Computed values

formula  space group  system  theory  remark  result  lab value
rhombohedral Al1 B2 Ca1 Ga1 O7  #161  -  HSE06  doubtful: it includes the strain energy of another functional's geometry  ΔH_mix relative to CaAl2B2O7 (R-3c) and CaGa2B2O7 (R-3c) -1.013 meV per atom  -
rhombohedral Ba3 Cr2 S6  #167  neutral Ba_i center, 44-atom supercell  r2SCAN+rVV10  not the ground state  net μ_spin per cell 26 μB; highest spin moment of any atom 3.470 μB  -
U2Pd2Sn  P4/mbm  -  PBEsol  -  total magnetic moment per atom 0.8 μB/atom  -
orthorhombic Mg1 Pd6 Zn5 (010)  #65  thickness t = 18.4 Å  vdW-DF3-opt1  -  DOS near E_F (about ±0.2 eV) 0.329 states/eV per atom  -
monoclinic Cr3 Cs1 K2 Te6  #12  -  MACE-MPA-0 (machine-learned potential)  -  formation energy from the elements -0.6 eV atom⁻¹  -
rhombohedral Ge1 Se3 Ti1  #148  -  r2SCAN+rVV10  -  mean atomic volume 23 Å³/atom  -
HfCoSi  I4/mmm  (100) surface, 3.7 Å film  MACE-MPA-0 (machine-learned potential)  -  surface formation energy 2.2 J/m2  -
VSn3S8  R-3m  Sb substituting for S (next to 3 Sn), 1 in 16  HSE06  doubtful  net μ_spin per cell 0.232 μB; highest spin moment of any atom 1.624 μB  -
hexagonal Mn1 Ni5 (10-10)  #189  thickness t = 7.4 Å  r²SCAN  -  total magnetic moment per atom 1.3 μB/atom  -
ScPb2  P21/m  -  PBEsol  -  a-axis lattice constant 4.334 Å; b-axis length 4.425 Å; cell length c 8.212 Å; D_calc 10.05 g/cm^3; mean nearest-neighbour distance 3.110 Å; mean nearest-neighbour (NN) distance of lead for a coordination number of 8 3.195 Å  -
tetragonal Se4 Sr5 Te1  #87  -  GW (G0W0 from r2SCAN)  -  calculated E_gap 3.4 eV  -
CaLa3Pt2  Pmc21  (110) surface, 4.3 Å film  HSE06  -  DOS near E_F (about ±0.2 eV) 0.824 states/eV per atom  -
orthorhombic Mo2 Ta3 W1 (100)  #65  thickness t = 11.5 Å  r2SCAN+SOC  -  calculated E_gap 0.0 eV  -
zinc-blende GaN  #216  -  DD-r2SCANH  -  calculated E_gap 3.4 eV  band gap = 3.27 eV (zincblende, direct)
hexagonal Al3 C3 Y1  #194  -  HSEsol  -  calculated maximum gap around the Fermi energy 0.552 eV; calculated energy separation between the highest filled and lowest empty states 0.552 eV  -
tetragonal Ba1 Bi1 F1 S2 (101)  #129  thickness t = 11.8 Å  r²SCAN  -  EA 3.7 eV  -
tetragonal Ga1 Ru4 Sc5  #123  neutral V_Sc center (site 2 of 3), relative to the pure elements, supercell of 40 atoms  PET-OMAD-S (machine-learned potential)  -  defect formation enthalpy ΔH_f 5.1 eV  -
MgTa2Se2S2  Pnnm  -  SOGGA  -  formation energy from the elements -1.1 eV atom⁻¹  -
Bi3Te2S  P-3m1  Ti substituting for Bi (next to 3 Bi), 1 in 18  HSE06+D3(BJ)  doubtful: it includes the strain energy of another functional's geometry  energy of substitution 1.2 eV  -
trigonal C1 Nb2 Se2  #164  ultrathin sheet, 1L  PBEsol+DMFT  -  largest long-lived d-shell local moment in the paramagnetic state 0.000 μB; maximum instantaneous local moment of a d shell 1.672 μB; quasiparticle mass enhancement factor m*/m_b 1.055  -
cubic Ag1 Pd1 Y2  #225  Zn_Ag center, 1 in every 8 substituted  r²SCAN  -  DOS near E_F (about ±0.4 eV) 0.637 states/eV per atom  -
Sr2YSbO6  P21/c  (010) surface, 11.7 Å film  HSE06  -  E_vac − E_VBM 6.6 eV  -
tetragonal Al1 Ca2 Cu4 Zn3  #115  neutral Cu_Zn center (4-fold site), relative to the pure elements, supercell of 30 atoms  r2SCAN+rVV10  -  defect formation enthalpy ΔH_f 0.4 eV  -
tetragonal Al1 Fe1 Hf1 Pd1  #119  neutral Pd_Hf center, 32-atom supercell  r²SCAN  -  DOS near E_F (about ±0.4 eV) 0.539 states/eV per atom; net μ_spin per cell 0.000 μB; highest spin moment of any atom 2.468 μB  -
orthorhombic Hf1 Si4 Ti1  #51  -  HSE06  -  DOS near E_F (about ±0.4 eV) 0.209 states/eV per atom  -
tetragonal Co1 Cu2  #139  -  r²SCAN  -  DOS near E_F (about ±0.4 eV) 0.664 states/eV per atom; spin polarization around the Fermi energy -58.33 %; highest spin moment of any atom 1.894 μB  -
orthorhombic Cu1 In1 Te2 (100)  #31  thickness t = 6.6 Å  r²SCAN  -  surface formation energy 0.3 J/m2  -
monoclinic Pb3 S1 Se1 Te1 (100)  #12  thickness t = 13.0 Å  PBEsol  -  E_vac − E_VBM 4.4 eV  -
GeSi7  I-42m  -  r²SCAN  -  calculated maximum gap around the Fermi energy 0.691 eV; calculated energy separation between the highest filled and lowest empty states 0.691 eV  -
orthorhombic Ca1 Ge1 Mg1 (001)  #62  thickness t = 8.3 Å  HSE06  -  EA 2.4 eV  -
orthorhombic Hf1 Mo1 S2 Se1 Te1  #44  -  r²SCAN  -  calculated E_gap 0.0 eV  -
tetragonal Ag1 Al3 Ba2 Zn4  #115  neutral V_Ag center, relative to the pure elements, supercell of 40 atoms  r²SCAN  -  defect formation enthalpy ΔH_f 0.7 eV  -